TiSi (Pnma), neutral Ti vacancy, removed Ti referred to the pure element | PBEsol on rescaled r²SCAN geometries (remark: not checked against measurements) | energy of formation: 3.43 eV
AlNTi2 (P6_3/mmc), neutral missing N atom, reference state for the removed atom: pure N | r²SCAN (remark: not checked against measurements) | energy of formation: 5.00 eV
RhSi (Pnma), neutral missing Rh atom, reference state for the removed atom: pure Rh | RPBE on rescaled r²SCAN geometries (remark: not checked against measurements) | energy of formation: 2.73 eV
CNTi2 (I4_1/amd), neutral missing N atom, reference state for the removed atom: pure N | RPBE on rescaled r²SCAN geometries (remark: not checked against measurements) | energy of formation: 2.01 eV
AlN2Ti (I4_1/amd), neutral missing Al atom, reconstructed defect, one titanium atom vacating its site to become an antisite on the aluminum sublattice, elemental reference state for the missing Al | r²SCAN (remark: not checked against measurements) | energy of formation: 0.95 eV
CTa (Fm-3m), neutral missing Ta atom, reference state for the removed atom: pure Ta | RPBE on rescaled r²SCAN geometries (remark: not checked against measurements) | energy of formation: 3.33 eV
AlCTi2 (P6_3/mmc), neutral missing Al atom, reference state for the removed atom: pure Al | r²SCAN (remark: not checked against measurements) | energy of formation: 3.06 eV
NV2 (P-31m), neutral missing N atom, most stable N vacancy, N chemical potential set to that of the pure element | RPBE on rescaled r²SCAN geometries (remark: not checked against measurements) | energy of formation: 2.86 eV
Os (P6_3/mmc), neutral single vacancy | RPBE on rescaled r²SCAN geometries (remark: not checked against measurements) | energy of formation: 3.13 eV
Mo3Si (Pm-3n), neutral missing Mo atom, reference state for the removed atom: pure Mo | PBEsol on rescaled r²SCAN geometries (remark: not checked against measurements) | energy of formation: 2.36 eV
NZr (Fm-3m), neutral missing N atom, reference state for the removed atom: pure N | r²SCAN+rVV10 on rescaled r²SCAN geometries (remark: not checked against measurements) | energy of formation: 3.60 eV
AlNi3 (Pm-3m), neutral missing Al atom, reference state for the removed atom: pure Al | RPBE on rescaled r²SCAN geometries (remark: not checked against measurements; run without spin, though r2SCAN would give the crystal moments) | energy of formation: 3.52 eV
NW (Pm-3m), neutral missing N atom, reference state for the removed atom: pure N | PBEsol on rescaled r²SCAN geometries (remark: not checked against measurements) | energy of formation: 3.22 eV
Al3Ru2 (I4/mmm), neutral missing Al atom, most stable Al vacancy, Al chemical potential set to that of the pure element | RPBE on rescaled r²SCAN geometries (remark: not checked against measurements) | energy of formation: 2.90 eV
NNb2 (P-31m), neutral missing N atom, most stable N vacancy, N chemical potential set to that of the pure element | r²SCAN (remark: not checked against measurements) | energy of formation: 3.68 eV
AlRh (Pm-3m), neutral missing Rh atom, reference state for the removed atom: pure Rh | RPBE on rescaled r²SCAN geometries (remark: not checked against measurements) | energy of formation: 1.78 eV
Si2Zr (Cmcm), neutral missing Zr atom, reference state for the removed atom: pure Zr | r²SCAN+rVV10 on rescaled r²SCAN geometries (remark: not checked against measurements) | energy of formation: 3.74 eV
CW (P-6m2), neutral missing W atom, reference state for the removed atom: pure W | r²SCAN+rVV10 on rescaled r²SCAN geometries (remark: not checked against measurements) | energy of formation: 6.64 eV
CHf (Fm-3m), neutral missing C atom, reference state for the removed atom: pure C | r²SCAN (remark: not checked against measurements) | energy of formation: 1.46 eV
MoP (P-6m2), neutral missing P atom, reference state for the removed atom: pure P | r²SCAN (remark: not checked against measurements) | energy of formation: 3.19 eV
CMo (P-6m2), neutral missing Mo atom, reference state for the removed atom: pure Mo | r²SCAN (remark: not checked against measurements) | energy of formation: 5.93 eV
Ta (Im-3m), neutral single vacancy | r²SCAN (remark: not checked against measurements) | energy of formation: 3.07 eV; vs experiment: Ta (bcc, Im-3m): vacancy formation energy = 3.1 eV (quenched resistivity)
Ru (P6_3/mmc), neutral single vacancy | r²SCAN+rVV10 on rescaled r²SCAN geometries (remark: not checked against measurements) | energy of formation: 2.97 eV
RuTi (Pm-3m), neutral missing Ru atom, reference state for the removed atom: pure Ru | r²SCAN (remark: not checked against measurements) | energy of formation: 2.87 eV
Re (P63/mmc), neutral Re vacancy | r²SCAN+rVV10 on rescaled r²SCAN geometries (remark: not checked against measurements) | energy of formation: 3.37 eV
W (Im-3m), neutral W vacancy | RPBE on rescaled r²SCAN geometries (remark: not checked against measurements) | energy of formation: 3.23 eV; vs experiment: W (bcc, Im-3m): vacancy formation energy = 3.6 eV (quenching)
CoSi (P2_13), neutral missing Si atom, reference state for the removed atom: pure Si | PBEsol on rescaled r²SCAN geometries (remark: not checked against measurements) | energy of formation: 3.14 eV
Rh (Fm-3m), neutral single vacancy | r²SCAN (remark: not checked against measurements) | energy of formation: 1.81 eV; vs experiment: Rh (Fm-3m): vacancy formation energy = 1.71 eV
CV (Fm-3m), neutral missing C atom, reference state for the removed atom: pure C | r²SCAN+rVV10 on rescaled r²SCAN geometries (remark: not checked against measurements; run without spin, though r2SCAN would give the crystal moments) | energy of formation: -0.45 eV
Pd2Si (P-62m), neutral missing Si atom, most stable Si vacancy, Si chemical potential set to that of the pure element | r²SCAN+rVV10 on rescaled r²SCAN geometries (remark: not checked against measurements) | energy of formation: 2.52 eV
AlCV2 (P6_3/mmc), neutral missing vanadium atom, reference state for the removed atom: pure V | r²SCAN (remark: not checked against measurements) | energy of formation: 3.77 eV
CZr (Fm-3m), neutral missing Zr atom, defect reconstructed by off-site displacement of host C, elemental reference state for the missing Zr | r²SCAN+rVV10 on rescaled r²SCAN geometries (remark: not checked against measurements) | energy of formation: 8.36 eV